First-principles data

crystal & symmetry & theory & remark & enthalpy of formation [eV/atom] \\
\hline
rhombohedral KCu$_3$O$_2$ & R$\bar{3}$m, No. 166 & PBE+D3(BJ) & doubtful: it includes the strain energy of another functional's geometry & -0.52 \\
Y2Sc2AlInAs6 & P2/m & MACE-MPA-0 (machine-learned potential) & - & -0.87 \\
hexagonal CaCdAl & P$\bar{6}$2m, No. 189 & r²SCAN & doubtful: it includes the strain energy of another functional's geometry & -0.24 \\
tetragonal ordered Ga$_{0.5}$Al$_{0.5}$As$_{0.25}$Sb$_{0.75}$ & P$\bar{4}$m2, No. 115 & MACE-MPA-0 (machine-learned potential) & - & -0.20 \\
cubic MnPt$_2$Al & Fm$\bar{3}$m, No. 225 & rSCAN & doubtful: it includes the strain energy of another functional's geometry & -0.87 \\
Ga3Al2P5 & R3m & GGA-PBE & - & -0.50 \\
rhombohedral ordered Cd$_{0.5}$Hg$_{0.5}$S$_{0.5}$Se$_{0.5}$ & R3m, No. 160 & rSCAN & doubtful: it includes the strain energy of another functional's geometry & -0.48 \\
trigonal Sn$_2$HfS$_5$Se & P3m1, No. 156 & rev-vdW-DF2 & - & -0.88 \\
tetragonal Hf$_4$NiGa$_5$ & P4/m, No. 83 & GGA-PBE & - & -0.38 \\
ReMnAl2Pb2 & P-4m2 & GGA-PBEsol & - & 0.20 \\
tetragonal ordered NiGe$_{0.4}$Si$_{0.6}$ & P4/mmm, No. 123 & r²SCAN & - & -0.15 \\
orthorhombic Mn$_2$Ni$_2$N & Cmmm, No. 65 & PET-OMat-S (machine-learned potential) & - & -0.18 \\
monoclinic MgZn$_2$O$_3$ & Cm, No. 8 & GGA-PBE & - & -1.85 \\
SnMoS2Se2 & P-6m2 & r²SCAN & doubtful: it includes the strain energy of another functional's geometry & -0.42 \\
hexagonal Cr$_4$ZnSiC$_2$ & P$\bar{6}$m2, No. 187 & TPSS & doubtful: it includes the strain energy of another functional's geometry & -0.11 \\
NaYIr5Au5 & Cmm2 & PET-MAD-S 1.6 (machine-learned potential) & - & 0.00 \\